When cubic PtAg₃ (#221) (at 2 GPa) is calculated with vdW-DF2, the calculated VBM–CBM gap is 0.00 eV.

When monoclinic Ba₂Lu₂Ag₂SeS₅ (#8) is calculated with DFT (r2SCAN), the lowest Γ-point phonon frequency excluding acoustic modes (imaginary reported as negative) is 15.09 1/cm, the direction-averaged optical dielectric constant is 6.169 and the directionally averaged long-wavelength refractive index is 2.484.

We ran MACE-MPA-0 (machine-learned potential) on rhombohedral NaAlTe₂ (#166) and found that its G_VRH is 19.29 GPa, its Young's modulus (Voigt–Reuss–Hill average) is 47.64 GPa, its elastic stiffness coefficient c11 is 68.44 GPa, its elastic stiffness coefficient c12 is 24.41 GPa, its elastic stiffness coefficient c13 is 11.04 GPa and its elastic stiffness coefficient c33 is 47.71 GPa.

When triclinic MnAl₂S₂Se₂ (#1) is calculated with TPSS, the max. atomic spin moment ms is 4.285 μ_B.

We ran optB88-vdW on orthorhombic WCoRu (#44) and found that its total magnetic moment per atom is 0.30 Bohr magnetons per atom.

We ran r2SCAN+D3(BJ) on orthorhombic Sr₂CdS₃ (#71) and found that its enthalpy of formation is -1.93 eV per atom.

We ran DFT (r2SCAN) on CaGeTe2 (R-3m) (at 2 GPa) and found that its lattice constant a is 4.308 angstrom, its unit-cell parameter c is 21.46 angstrom, its density ρ is 5.315 g/cc, its average nearest-neighbour interatomic distance is 3.031 angstrom, its shortest bond length from Ca to its first coordination sphere is 3.133 angstrom and its longest Ca–neighbour distance in the first coordination sphere is 3.133 angstrom.

We ran r2SCAN+SOC on cubic BaMg (#227) (remark: doubtful) and found that its average electron speed at the Fermi level is 3.570 10⁵ m/s.